DFT results

r2SCAN meta-GGA predicts that a Zn atom (bonded to 4 O; to 5 O without the defect; 2.32 Å from the defect) at an O vacancy holding one H (charge +1; as H on metal; the missing O was bonded to 1 In and 3 Zn; nearest metals Zn at 2.0 Å, In at 2.2 Å, Zn at 2.3 Å, In at 3.0 Å and Zn at 3.1 Å) in amorphous InZnO_x (In/Zn = 1/1) (remark: not checked against measurements; a learned potential made the glass; includes a lasting rearrangement of the glass; without the cell's charged background, about 0.2 eV higher per unit of positive charge; with the core hole its sign may differ) has an initial-state Zn 1s core-level binding energy shift relative to the Zn average in the defect-free film of 0.26 eV and a defect-induced initial-state shift in the Zn 1s binding energy of the same atom of 0.46 eV.
r2SCAN meta-GGA predicts that a Zn atom (with a share of the trapped electrons; neighbours O at 1.92 and 2.07 Å; nearest metal Zn at 2.42 Å; 2.49 Å from the defect) at interstitial H (charge -1; as a hydroxyl; nearest metals Zn at 2.5 Å, Zn at 2.5 Å, Zn at 2.6 Å, Zn at 2.6 Å and Zn at 2.9 Å) in amorphous GaZnO_x (Ga/Zn = 1/5) (remark: not checked against measurements; a learned potential made the glass; it may ionize in a larger cell; metals trap two of the electrons, and in HSE06 such forms are almost never as stable as charge +1; includes a lasting rearrangement of the glass; without the cell's charged background, about 0.2 eV higher per unit of positive charge; with the core hole its sign may differ) has an initial-state Zn 1s core-level binding energy shift relative to the Zn average in the defect-free film of 0.82 eV and a defect-induced initial-state shift in the Zn 1s binding energy of the same atom of 0.66 eV.
r2SCAN meta-GGA gives a Zn atom (bonded to 4 O; 3.87 Å from the defect) at interstitial H (charge -1; as a hydroxyl; nearest metals Ga at 2.4 Å, Zn at 2.7 Å, Ga at 2.8 Å, Ga at 3.0 Å and Ga at 3.0 Å) in amorphous GaZnO_x (Ga/Zn = 2/1) (remark: not checked against measurements; a learned potential made the glass; metals trap two of the electrons; without the cell's charged background, about 0.2 eV higher per unit of positive charge; with the core hole its sign may differ) an initial-state Zn 1s core-level binding energy shift relative to the Zn average in the defect-free film of 0.17 eV and a defect-induced initial-state shift in the Zn 1s binding energy of the same atom of -0.06 eV.
r2SCAN meta-GGA predicts that a Zn atom (bonded to 4 O; 3.94 Å from the defect) at an O vacancy (charge +2; the missing O was bonded to 3 In and 1 Zn; nearest metals In at 2.2 Å, In at 2.4 Å, Zn at 2.7 Å, In at 2.7 Å and Zn at 2.9 Å) in amorphous indium gallium zinc oxide with an atomic ratio of In:Ga:Zn = 3:1:1 (remark: not checked against measurements; a learned potential made the glass; without the cell's charged background, about 0.2 eV higher per unit of positive charge; with the core hole its sign may differ) has an initial-state Zn 1s core-level binding energy shift relative to the Zn average in the defect-free film of 0.04 eV and a defect-induced initial-state shift in the Zn 1s binding energy of the same atom of 0.03 eV.
r2SCAN meta-GGA gives a Zn atom (bonded to 4 O; 3.74 Å from the defect) at an O vacancy holding two H (charge 0; as two H on metals; the missing O was bonded to 1 In and 3 Zn; nearest metals Zn at 1.9 Å, Zn at 2.0 Å, In at 2.1 Å, Zn at 2.7 Å and Zn at 2.9 Å) in amorphous InZnO_x (In/Zn = 1/2) (remark: not checked against measurements; a learned potential made the glass; with the core hole its sign may differ) an initial-state Zn 1s core-level binding energy shift relative to the Zn average in the defect-free film of 0.04 eV and a defect-induced initial-state shift in the Zn 1s binding energy of the same atom of 0.01 eV.
r2SCAN meta-GGA predicts that a Zn atom (neighbours O at 2.00, 2.01, 2.13 and 2.32 Å; H at 1.74 Å; nearest metal In at 3.11 Å; 1.74 Å from the defect) at an O vacancy with one H 3.3 Å away (charge -1; as H on metal; the missing O was bonded to 3 In and 1 Zn; the metals nearest to the vacant site are In at 1.8 Å, In at 1.9 Å, In at 2.0 Å, In at 3.4 Å and In at 3.5 Å) in amorphous InZnO_x (In/Zn = 2/1) (remark: not checked against measurements; a learned potential made the glass; metals trap two of the electrons, and in HSE06 such forms are almost never as stable as charge +1; without the cell's charged background, about 0.2 eV higher per unit of positive charge; with the core hole its sign may differ) has an initial-state Zn 1s core-level binding energy shift relative to the Zn average in the defect-free film of 0.44 eV and a defect-induced initial-state shift in the Zn 1s binding energy of the same atom of 0.49 eV.
r2SCAN meta-GGA predicts that a Zn atom (bonded to 3 O and 1 H; to 4 O without the defect; 1.88 Å from the defect) at an O vacancy holding one H (charge -1; as H on metal; the missing O was bonded to 1 In, 2 Ga and 1 Zn; nearest metals Ga at 1.6 Å, Ga at 1.6 Å, Zn at 2.1 Å, In at 2.1 Å and In at 3.7 Å) in amorphous indium gallium zinc oxide with an atomic ratio of In:Ga:Zn = 2:1:1 (remark: not checked against measurements; a learned potential made the glass; it may ionize in a larger cell; metals trap two of the electrons, and in HSE06 such forms are almost never as stable as charge +1; without the cell's charged background, about 0.2 eV higher per unit of positive charge; with the core hole its sign may differ) has an initial-state Zn 1s core-level binding energy shift relative to the Zn average in the defect-free film of 0.48 eV and a defect-induced initial-state shift in the Zn 1s binding energy of the same atom of 0.15 eV.
r2SCAN meta-GGA predicts that a Zn atom (bonded to 4 O; 2.60 Å from the defect) at an O vacancy holding two H (charge +2; as one H on metal and a hydroxyl; the missing O was bonded to 1 In, 1 Ga and 2 Zn; nearest metals Zn at 1.9 Å, Zn at 2.0 Å, Ga at 2.2 Å, In at 2.4 Å and Ga at 3.5 Å) in amorphous indium gallium zinc oxide with an atomic ratio of In:Ga:Zn = 1:4:1 (remark: not checked against measurements; a learned potential made the glass; the structure isn't a minimum in HSE06; without the cell's charged background, about 0.2 eV higher per unit of positive charge; with the core hole its sign may differ) has an initial-state Zn 1s core-level binding energy shift relative to the Zn average in the defect-free film of 0.20 eV and a defect-induced initial-state shift in the Zn 1s binding energy of the same atom of -0.03 eV.
r2SCAN meta-GGA gives a Zn atom (neighbours O at 1.91, 1.95, 1.97 and 2.12 Å; nearest metal Zn at 2.82 Å) in amorphous indium gallium zinc oxide with an atomic ratio of In:Ga:Zn = 1:3:2 (defect-free, melt-quenched sample 6) (remark: not checked against measurements; a learned potential made the glass) an initial-state Zn 1s core-level binding energy shift relative to the Zn average in the defect-free film of 0.19 eV.
r2SCAN meta-GGA predicts that a Zn atom (neighbours O at 1.84, 1.90, 2.04 and 2.16 Å; nearest metal In at 3.00 Å; 3.02 Å from the defect) at interstitial H (charge +1; as a hydroxyl; nearest metals Zn at 2.5 Å, In at 2.7 Å, Zn at 3.0 Å, Zn at 3.1 Å and Ga at 3.4 Å) in InGaZnO$_4$ (amorphous, low density, 5.24 g/cm³) (remark: not checked against measurements; a learned potential made the glass; includes a lasting rearrangement of the glass; without the cell's charged background, about 0.2 eV higher per unit of positive charge; with the core hole its sign may differ) has an initial-state Zn 1s core-level binding energy shift relative to the Zn average in the defect-free film of -0.14 eV and a defect-induced initial-state shift in the Zn 1s binding energy of the same atom of 0.73 eV.
r2SCAN meta-GGA gives a Zn atom (bonded to 4 O; 2.40 Å from the defect) at interstitial H (charge +1; as a hydroxyl; nearest metals Zn at 2.4 Å, Zn at 2.4 Å, Zn at 2.5 Å, In at 2.7 Å and Zn at 2.8 Å) in amorphous indium gallium zinc oxide with an atomic ratio of In:Ga:Zn = 1:1:2 (remark: not checked against measurements; a learned potential made the glass; includes a lasting rearrangement of the glass; without the cell's charged background, about 0.2 eV higher per unit of positive charge; with the core hole its sign may differ) an initial-state Zn 1s core-level binding energy shift relative to the Zn average in the defect-free film of -0.04 eV and a defect-induced initial-state shift in the Zn 1s binding energy of the same atom of 0.08 eV.
r2SCAN meta-GGA gives a Zn atom (bonded to 4 O; 3.30 Å from the defect) at an O vacancy (charge +2; the missing O was bonded to 2 Ga and 1 Zn; nearest metals Zn at 2.0 Å, Ga at 2.2 Å, Ga at 2.9 Å, Zn at 3.3 Å and Ga at 3.5 Å) in amorphous Ga-Zn oxide (Ga:Zn = 1:1) (remark: not checked against measurements; a learned potential made the glass; without the cell's charged background, about 0.2 eV higher per unit of positive charge; with the core hole its sign may differ) an initial-state Zn 1s core-level binding energy shift relative to the Zn average in the defect-free film of 0.08 eV and a defect-induced initial-state shift in the Zn 1s binding energy of the same atom of 0.04 eV.
r2SCAN meta-GGA predicts that a Zn atom (bonded to 3 O; 2.57 Å from the defect) at interstitial H (charge -1; as a hydroxyl; nearest metals Zn at 2.5 Å, Zn at 2.5 Å, Zn at 2.5 Å, Zn at 2.6 Å and Zn at 3.1 Å) in amorphous InZnO_x (In/Zn = 1/5) (remark: not checked against measurements; a learned potential made the glass; it may ionize in a larger cell; metals trap two of the electrons, and in HSE06 such forms are almost never as stable as charge +1; without the cell's charged background, about 0.2 eV higher per unit of positive charge; with the core hole its sign may differ) has an initial-state Zn 1s core-level binding energy shift relative to the Zn average in the defect-free film of 0.27 eV and a defect-induced initial-state shift in the Zn 1s binding energy of the same atom of -0.37 eV.
r2SCAN meta-GGA predicts that a Zn atom (bonded to 4 O; 2.93 Å from the defect) at an O vacancy holding one H (charge -1; as H on metal; the missing O was bonded to 3 In and 1 Zn; nearest metals In at 1.6 Å, In at 2.0 Å, Zn at 2.3 Å, In at 2.7 Å and In at 3.6 Å) in amorphous InZnO_x (In/Zn = 1/3) (remark: not checked against measurements; a learned potential made the glass; it may ionize in a larger cell; metals trap two of the electrons, and in HSE06 such forms are almost never as stable as charge +1; without the cell's charged background, about 0.2 eV higher per unit of positive charge; with the core hole its sign may differ) has an initial-state Zn 1s core-level binding energy shift relative to the Zn average in the defect-free film of -0.15 eV and a defect-induced initial-state shift in the Zn 1s binding energy of the same atom of -0.02 eV.
r2SCAN meta-GGA gives a Zn atom (bonded to 4 O; to 3 O without the defect; 2.45 Å from the defect) at interstitial H (charge -1; as a hydroxyl; nearest metals Zn at 2.4 Å, Zn at 2.5 Å, Zn at 2.6 Å, Zn at 2.6 Å and Ga at 3.2 Å) in amorphous Ga-Zn oxide (Ga:Zn = 1:2) (remark: not checked against measurements; a learned potential made the glass; metals trap two of the electrons, and in HSE06 such forms are almost never as stable as charge +1; includes a lasting rearrangement of the glass; without the cell's charged background, about 0.2 eV higher per unit of positive charge; with the core hole its sign may differ) an initial-state Zn 1s core-level binding energy shift relative to the Zn average in the defect-free film of 0.31 eV and a defect-induced initial-state shift in the Zn 1s binding energy of the same atom of -0.11 eV.
r2SCAN meta-GGA gives a Zn atom (bonded to 5 O; 3.78 Å from the defect) at an O vacancy holding one H (charge -1; as H on metal; the missing O was bonded to 1 Ga and 2 Zn; nearest metals Ga at 1.6 Å, Zn at 1.7 Å, Zn at 2.3 Å, Zn at 3.1 Å and Zn at 3.2 Å) in amorphous In-Ga-Zn oxide (In:Ga:Zn = 1:1:4) (remark: not checked against measurements; a learned potential made the glass; metals trap two of the electrons, and in HSE06 such forms are almost never as stable as charge +1; without the cell's charged background, about 0.2 eV higher per unit of positive charge; with the core hole its sign may differ) an initial-state Zn 1s core-level binding energy shift relative to the Zn average in the defect-free film of 0.07 eV and a defect-induced initial-state shift in the Zn 1s binding energy of the same atom of 0.12 eV.